| Crystal | Symmetry | System | Functional | Remark | Result |
|---|---|---|---|---|---|
| gas-phase dissociation ZnH(NHtBu) → ZnH + NHtBu | - | - | PBE0-D3(BJ)//ωB97X-D3(BJ) | not checked against measurements | bond dissociation energy at 0 K 3.20 eV |
| H abstraction from adsorbed cyclo[CH2CH2CH2CHCH] giving adsorbed cyclo[CH2CH2CHCHCH] and adsorbed H on Ni-terminated δ-Ni2Si(100) (b < a < c setting) | - | - | RPBE//rev-vdW-DF2 | - | activation barrier from the adsorbed reactant 1.01 eV; energy of the transition state relative to the gas-phase reactant 0.48 eV |
| clean GaN(10-10) | - | surface N atom (bonded to H and 3 Ga; level with the adsorbate-free surface's top heavy atom) beside reacted HF (split into F (on Ga) and H (on N)), adsorbed at an areal density of 1.01/nm² | r2SCAN+rVV10 | other products may be lower | bond length N-H 1.02 Å; shortest bond length N-Ga 1.93 Å; longest bond length N-Ga 1.95 Å |
| gaseous In(NH2)2 | - | name: diamidoindium | B2GP-PLYP-D3(BJ)//ωB97X-D3(BJ) | not checked against measurements | vertical ionization energy 7.62 eV; adiabatic ionization energy 6.66 eV; vertical electron affinity 1.38 eV; adiabatic electron affinity 1.82 eV; anion vertical detachment energy 2.09 eV |
| anti-NiAs-type rhodium monoboride | - | - | r2SCAN + Boltzmann transport | this method missed its lab check | phonon-limited resistivity at 673 K (along a) 22.6 μΩ cm; phonon-limited resistivity at 673 K (along c) 14.4 μΩ cm; phonon-limited resistivity at 673 K (averaged over directions) 19.0 μΩ cm |
| free-standing (010) slab of monoclinic (P21/c) Hf0.5Zr0.5O2 with 6 cation layers | - | alternating Hf/Zr layers, 1 substitution(s) of 2 F for one O per 27 Å² cell on each side | LDA on r2SCAN+rVV10 geometries | not checked against measurements | surface energy (mean of both faces, relative to the crystal and free HF and H2O at 0 K) 0.31 J/m2; energy relative to the bulk monoclinic (P21/c) phase and free HF and H2O at 0 K 85.0 meV per cation; energy change from the bare film (per O replaced by 2 F, taking up HF and giving off H2O, negative if favorable) -2.221 eV; magnitude of the difference between its faces' vacuum levels 0.24 eV |
| reaction PFBr(g) + e⁻ → PF(g) + Br⁻(g) | - | - | ωB97M-V//ωB97X-D3(BJ) | not checked against measurements | thermochemical threshold energy at 0 K -0.37 eV |
| gaseous Mo(OMe)4⁻ | - | quartet, anion of: tetramethoxomolybdenum | ωB97X-D3(BJ) | a ground state's spin is unsure | Hirshfeld charge on the Mo atom 0.64 e; Hirshfeld charge on each methoxo ligand -0.41 e; Hirshfeld spin population on the Mo atom 2.62; Hirshfeld spin population on each methoxo ligand 0.09 |
| reaction RuO2(OH)2(g) → RuO(OH)2(g) + O(g) | - | - | r2SCAN-D4//ωB97X-D3(BJ) | not checked against measurements; a ground state's spin is unsure | bond dissociation energy at 0 K 4.60 eV |
| ordered Ga0.125Al0.875N | Cm | Sb_Ga center, ordered phase of the alloy | r2SCAN with HSE06 band edges | an unsure finite-size correction; a charge may not be stable; such peaks were too low in GaN | emission peak if radiative (hole capture at charge +1) 2.13 eV |
| zinc blende AlN with Zn on 18.8% of the cation sites and compensating vacancies on 6.25% of the N sites | - | stress-free, one quasi-random Al39Zn9N45 cell | r2SCAN meta-GGA | not checked against measurements | lattice constant a 4.436 Å |
| amorphous InGaZnO4 | - | O atom (bonded to 1 In, 1 Ga and 2 Zn; 2.97 Å from the defect) at interstitial H (charge +1; as a hydroxyl; nearest metals Ga at 2.3 Å, Ga at 2.4 Å, Zn at 2.6 Å, Zn at 2.6 Å and Ga at 2.9 Å) | HSE06 on r2SCAN geometries | such values missed their lab check; a learned potential made the glass | quadrupole coupling C_Q of ¹⁷O -2.55 MHz |
| amorphous multicomponent oxide with In, Ga and Zn cations in a mole ratio of 1:1:2 | - | Zn atom (bonded to 4 O at 1.95 to 2.08 Å), defect-free, melt-quenched sample 5 | r2SCAN meta-GGA | such values missed their lab check; a learned potential made the glass | quadrupole coupling C_Q of ⁶⁷Zn -20.2 MHz; field-gradient asymmetry η 0.58 |
| freestanding ZrO2 membrane with (101) faces and 8 cation layers, derived from the polar oIII polymorph (Pca2_1) | - | polar axis: c, substitution: O → NH, number per face per cell: 3, cell area: 37 Å², face labels: by as-cut polarization | r2SCAN+rVV10 | not checked against measurements; the film left that phase as it relaxed, and what it became depends on the search | excess stress per face along the cell's 5.06 Å edge (positive if tensile) -4.59 N/m; excess stress per face perpendicular to the cell's 5.06 Å edge (positive if tensile) 6.36 N/m; magnitude of the shear excess stress per face along the cell's 5.06 Å edge 0.04 N/m |
| monoclinic HfO2 | P21/c | interstitial Fe | HSE06 hybrid DFT | - | distance from the Fe atom to its nearest neighbour, O (charge -2) 1.98 Å |
| clean TiN(100) | - | reaction [CH3O]* + Ru(dmbd)(CO)3 → [CH3O]Ru(dmbd)(CO)2* + CO (Ru(dmbd)(CO)3 = tricarbonyl(2,3-dimethylbutadiene)ruthenium) at a full inhibitor layer of trimethoxy(propyl)silane (bound by Si(nPr)(OMe)3 → SiC5H13O2* + CH3O*; 1.7 per nm²), A = 1.78 nm² per cell | optB88-vdW//r2SCAN+rVV10 | not checked against measurements | transition-state energy (relative to the separated reactants) 1.72 eV; reaction energy (from the separated reactants to the adsorbed products) 0.94 eV; reaction energy (from the separated reactants to the separated products) 0.99 eV |
| gaseous Co(SiCl3)⁻ | - | quartet, anion of: (trichlorosilyl)cobalt | ωB97M-V//ωB97X-D3(BJ) | the doublet is spin-contaminated, so the true gap may differ much; a ground state's spin is unsure | electronic energy of the doublet relative to the quartet -0.09 eV |
| [WO(OH)4(H2O)]- in aqueous media | - | distorted octahedron, spin multiplicity 2 | ωB97M-V/SMD//B3LYP-D4 with no outer waters | - | Wiberg bond order from W to oxo 1.66; lowest Wiberg bond order from W to hydroxide 0.64; highest Wiberg bond order from W to hydroxide 0.65; Wiberg bond order from W to water 0.10 |
| amorphous multicomponent oxide with In, Ga and Zn cations in a mole ratio of 1:4:1 | - | Zn atom (neighbours O at 1.92, 1.94, 2.03 and 2.40 Å; nearest metal Ga at 2.94 Å; 2.0 Å from the defect) at an O vacancy (charge +1; the missing O was bonded to 1 In, 2 Ga and 1 Zn; nearest metals Ga at 1.7 Å, Zn at 2.0 Å, Ga at 2.3 Å, In at 2.4 Å and Ga at 3.5 Å) | HSE06 on r2SCAN geometries | a learned potential made the glass; this form is never the stable one in HSE06 | net s spin on the atom (in its PAW sphere) 0.018 electrons; net p spin on the atom (in its PAW sphere) 0.033 electrons; net d spin on the atom (in its PAW sphere) 0.013 electrons |
| Ir3Zr5 | P6_3/mcm | r2SCAN lattice parameters and atomic positions | r2SCAN meta-GGA | - | product ρλ of resistivity and mean free path (constant mean free path, along a) 29.2 ×10⁻¹⁶ Ω m²; product ρλ of resistivity and mean free path (constant mean free path, along c) 11.0 ×10⁻¹⁶ Ω m²; product ρλ of resistivity and mean free path (constant mean free path, from the conductivity's mean over directions) 18.8 ×10⁻¹⁶ Ω m² |
| beta-Si3N4 | P63/m | Mg on Si's site next to Si on N's site, charge 0, Cs symmetry | RPBE at r2SCAN's lattice | - | bond length Si-N (the shortest at the defect) 1.893 Å |
| dissociation step cyclo[CH2CH2CHCHCH]_ads → CpH_ads + H_ads on the NiSi2(111) slab terminated by Si | - | - | rev-vdW-DF2 | this method missed its lab check; the barrier may be too low, as DFT didn't follow the whole path | activation barrier from the adsorbed reactant 1.08 eV |
| gas-phase ion-pair formation e⁻ + BMe2(OtBu) → BMe(OtBu)⁺ + CH3⁻ + e⁻ | - | - | r2SCAN-D4//ωB97X-D3(BJ) | not checked against measurements | thermochemical threshold energy at 0 K 9.40 eV |
| zincblende Si0.5Ge0.5 | - | V_Ge–V_Si center, an ordered alloy, charge -1, spin 1/2, about C1 symmetry, nucleus: Si with 4 Ge at 2.39 to 2.42 Å, 2.39 Å from the atom with the most spin | PBEsol on HSE06 geometries | the ground state is unsure; sensitive to the k-mesh; the isotropic part lacks core polarization | isotropic ²⁹Si hyperfine coupling a -10.4 MHz; axial ²⁹Si hyperfine coupling b (A∥ = a + 2b) -3.34 MHz |
| interstitial F in a stack of orthorhombic Hf0.5Zr0.5O2 between TiN(111) electrodes | - | 1.1 Å from the electrode's outer plane at interface 1, 6.3×10¹³ per cm² | r2SCAN meta-GGA | one site in one model; not checked against measurements | formation energy at the electrode's Fermi level (against F2 molecules) -4.81 eV |
| pristine α-Al2O3(0001) | - | C atom (bonded to H and 2 C; C-C 1.39 to 1.40 Å) of intact adsorbed ZrCp(NMe2)3, adsorbed at an areal density of 0.73/nm² | r2SCAN+rVV10 | partly dissociated, with a bond stretched by over 18%; at best metastable, as a reacted form is lower | bond length C-H 1.08 Å; height above the adsorbate-free surface's top heavy atom 3.6 Å |
| the gas-phase dissociation Mg(vinyl)Cl → MgCl + C2H3 | - | - | r2SCAN-D4//ωB97X-D3(BJ) | not checked against measurements | bond dissociation energy at 0 K 2.74 eV |
| gaseous Zr2(C6H15NSi)2(NMe2)4 in the saturated vapor over solid Zr2(C6H15NSi)2(NMe2)4 (C6H15NSi has SMILES CC(C)(C)[Si](C)(C)[N-2]) | - | molecular crystal, space group P21/c, 2 formula units per primitive cell | rev-vdW-DF2 | this method missed its lab check on differences between like compounds; melting and decomposition are ignored; this method overstates metal-organics' vapor pressures, on average over tenfold; a very soft mode may overstate the entropy and pressure; this functional's sublimation energies depend on the pseudopotentials | mole fraction (at the temperature where the vapor pressure is 1 Torr) 1 |
| wurtzite zinc monoxide | P6_3mc | Pb_Zn center | r2SCAN meta-GGA | - | unpaired electrons (charge +2) 0.0; unpaired electrons (charge +1) 1; unpaired electrons (charge 0) 0.0; local moment on the Pb atom (charge +1, in its PAW sphere) 0.14 μB |
| dissociation of gaseous TeCl4⁺ into TeCl3 and Cl⁺ | - | - | ωB97M-V//ωB97X-D3(BJ) | not checked against measurements | dissociation energy at 0 K 5.47 eV |
| perovskite-type CaGeO3 | - | SG Pnma, σij = 0, pseudocubic a ≤ b ≤ c | DFT-LDA | this method missed its lab check | lattice constant a 3.687 Å; lattice constant b 3.696 Å; lattice constant c 3.696 Å; volume per formula unit 50.36 Å³ |
| amorphous ZrF4 | - | reaction ZrCl* + 3 F* → Zr vacancy + ZrF3Cl(g) at a top Zr atom (originally bonded to 6 F), surface area of 1.39 nm² per cell | HSE06-D3(BJ)//r2SCAN+rVV10 | not checked against measurements; one site of one small amorphous model | desorption energy of the etch product 2.70 eV |